crystal	symmetry	method	remark	highest phonon wavenumber at q = 0 (without LO–TO splitting) [1/cm]
RhPtAl₂ intermetallic	Fm3̄m	SevenNet-0 (machine-learned potential)	without LO-TO splitting	247